Calculated properties

| Crystal | Case | Method | Average distance between the defect P atom and 4 neighboring Ga atoms [Å] | Total spin moment m_spin [Bohr magnetons] |
|---|---|---|---|---|
| GaN | phosphorus dopant on a nitrogen site adjacent to an arsenic dopant on a nitrogen site, charge state 0, C1 symmetry | DFT-r2SCAN | 2.196 | 0 |